Q: What does r2SCAN give for Ca2Pt3CuSi4 (P-4m2)?
A: The nearest neighbours (Pt–Si) is 2.42 Å, the nearest neighbours (Cu–Si) is 2.44 Å and the nearest neighbours (Ca–Si) is 3.17 Å.

Q: What does r2SCAN+rVV10 give for YBiOS₂ (P4/nmm)?
A: The elastic constant (C11) is 162 GPa, the elastic constant (C12) is 63.9 GPa, the elastic constant (C13) is 35.9 GPa, the elastic constant (C33) is 93.5 GPa, the elastic constant (C44) is 13.2 GPa and the elastic constant (C66) is 81.3 GPa.